magnesium and vanadium co-doped zinc blende AlN, 16.7 at.% Mg and 8.33 at.% V on the cation sublattice, fully relaxed, single Al₃₆Mg₈V₄N₄₈ SQS by r²SCAN+rVV10 → effective coordination number of Al 3.9, mean bond distance of Al to its bonded neighbours 1.890 Å, effective coordination number of V 3.9, mean bond distance of V to its bonded neighbours 1.818 Å, effective coordination number of Mg 3.8, mean bond distance of Mg to its bonded neighbours 2.037 Å
antipolar orthorhombic (Pbca) ZrO2 with Al on 6.25% of the cation sites, Y on 6.25% of the cation sites and compensating vacancies on 3.12% of the O sites, stress-free, one quasi-random Zr28Al2Y2O62 cell by r²SCAN+rVV10 → effective coordination number of Al 5.5, mean bond distance of Al to its bonded neighbours 1.934 Å, effective coordination number of Zr 6.6, mean bond distance of Zr to its bonded neighbours 2.139 Å, effective coordination number of Y 6.3, mean bond distance of Y to its bonded neighbours 2.270 Å
planar-constrained layered hexagonal phase of Al₀.₇₅Sc₀.₂₅N with 4.17% of the cations replaced by Be and 4.17% of the anions by O, fully relaxed, single Al₃₄Sc₁₂Be₂N₄₆O₂ SQS by r²SCAN+rVV10 → effective coordination number of Al 4.5, mean bond distance of Al to its bonded neighbours 1.958 Å, effective coordination number of Sc 4.9, mean bond distance of Sc to its bonded neighbours 2.104 Å, effective coordination number of Be 2.7, mean bond distance of Be to its bonded neighbours 1.760 Å
wurtzite AlN with In on 33.3% of the cation sites, (0001) film at +2% biaxial strain, one quasi-random Al32In16N48 cell by r²SCAN+rVV10 → effective coordination number of Al 4.0, mean bond distance of Al to its bonded neighbours 1.927 Å, effective coordination number of In 4.0, mean bond distance of In to its bonded neighbours 2.147 Å, effective coordination number of N 3.7, mean bond distance of N to its bonded neighbours 1.970 Å
wurtzite AlN with Ca on 8.33% of the cation sites and V on 4.17% of the cation sites, stress-free, one quasi-random Al42Ca4V2N48 cell by r²SCAN+rVV10 → effective coordination number of Al 3.9, mean bond distance of Al to its bonded neighbours 1.896 Å, effective coordination number of Ca 4.0, mean bond distance of Ca to its bonded neighbours 2.235 Å, effective coordination number of V 3.7, mean bond distance of V to its bonded neighbours 1.812 Å
wurtzite Al₀.₇₅Sc₀.₂₅N co-doped with Zn on 2.08% of cation sites and O on 2.08% of anion sites, fully relaxed, single Al₃₅Sc₁₂ZnN₄₇O SQS by r²SCAN+rVV10 → effective coordination number of Al 4.0, mean bond distance of Al to its bonded neighbours 1.900 Å, effective coordination number of Sc 4.0, mean bond distance of Sc to its bonded neighbours 2.071 Å, effective coordination number of Zn 3.8, mean bond distance of Zn to its bonded neighbours 2.016 Å
layered hexagonal AlN co-doped with 4.17 cat% Zn and 4.17 cat% Zr, held flat, fully relaxed, single Al₄₄Zn₂Zr₂N₄₈ SQS by r²SCAN+rVV10 → effective coordination number of Al 4.6, mean bond distance of Al to its bonded neighbours 1.948 Å, effective coordination number of Zn 4.7, mean bond distance of Zn to its bonded neighbours 2.073 Å, effective coordination number of Zr 4.9, mean bond distance of Zr to its bonded neighbours 2.087 Å
tetragonal (P42/nmc) HfO₂:Al with Al at a cation-site fraction of 6.25% and compensating V_O at an O-site fraction of 1.56%, in-plane lattice fixed to the polar phase's (111) plane at +2% biaxial strain, most stable orientation of this phase, one Hf₃₀Al₂O₆₃ special quasirandom structure by r²SCAN+rVV10 (remark: the tetragonal cell is distorted, and is tetragonal only on average) → effective coordination number of Al 4.4, mean bond distance of Al to its bonded neighbours 1.833 Å, effective coordination number of Hf 6.3, mean bond distance of Hf to its bonded neighbours 2.126 Å, effective coordination number of O 3.1, mean bond distance of O to its bonded neighbours 2.102 Å
zinc blende AlN with Mg on 16.7% of the cation sites and Ti on 16.7% of the cation sites, stress-free, one quasi-random Al32Mg8Ti8N48 cell by r²SCAN+rVV10 → effective coordination number of Al 3.9, mean bond distance of Al to its bonded neighbours 1.897 Å, effective coordination number of Ti 4.0, mean bond distance of Ti to its bonded neighbours 1.919 Å, effective coordination number of Mg 3.9, mean bond distance of Mg to its bonded neighbours 2.051 Å
monoclinic (P21/c) ZrO₂ with Al on 12.5% and Ge on 6.25% of cation sites and compensating vacancies on 3.12% of O sites, fully relaxed, single Zr₂₆Al₄Ge₂O₆₂ SQS by r²SCAN+rVV10 → effective coordination number of Al 5.0, mean bond distance of Al to its bonded neighbours 1.886 Å, effective coordination number of Zr 6.3, mean bond distance of Zr to its bonded neighbours 2.122 Å, effective coordination number of Ge 4.9, mean bond distance of Ge to its bonded neighbours 1.861 Å
antipolar Pbca phase of ZrO₂ with 6.25% cation-site Al and 3.12% anion-site F substitution, fully relaxed, single Zr₃₀Al₂O₆₂F₂ SQS by r²SCAN+rVV10 → effective coordination number of Al 5.8, mean bond distance of Al to its bonded neighbours 1.956 Å, effective coordination number of Zr 6.8, mean bond distance of Zr to its bonded neighbours 2.145 Å, effective coordination number of O 3.4, mean bond distance of O to its bonded neighbours 2.131 Å
layered hexagonal Al₀.₇₅Sc₀.₂₅N alloyed with Ga (8.33% of the cation sublattice), flat layers imposed, εxx = εyy = +3% referred to the wurtzite phase's (0001) plane, one SQS realization, Al₃₂Sc₁₂Ga₄N₄₈ by r²SCAN+rVV10 → effective coordination number of Al 4.1, mean bond distance of Al to its bonded neighbours 1.923 Å, effective coordination number of Ga 3.9, mean bond distance of Ga to its bonded neighbours 1.946 Å, effective coordination number of Sc 4.7, mean bond distance of Sc to its bonded neighbours 2.081 Å